ordered Ba<sub>0.75</sub>Sr<sub>0.25</sub>ZnO<sub>2</sub> (No. 6) by HSE06 hybrid DFT (remark: doubtful: it includes the strain energy of another functional's geometry) -> energy of mixing from SrZnO2 and BaZnO2 in the Pnma structure 8.462 meV/atom